First-principles data

Compound; Symmetry; Case; Theory; Second-order elastic constant C12 [GPa]; Second-order elastic constant C13 [GPa]; Second-order elastic constant C33 [GPa]
Rb₂Au₆P₂IBr; P3m1; 1/1 superlattice; AM05; 16.20; 8.36; 7.13